DFT results

Rb2NaTa3O9 in P-3m1, on the lattice of K2NaTa3O9 by r2SCAN+D3(BJ)-ATM (remark: without LO-TO splitting) → highest phonon wavenumber at q = 0 (without LO–TO splitting) 935 1/cm
sodium silver chloride (Na2AgCl3) in Immm, (001) plane strained biaxially by -1% by PBEsol+D3(BJ) (remark: without LO-TO splitting) → highest phonon wavenumber at q = 0 (without LO–TO splitting) 250 1/cm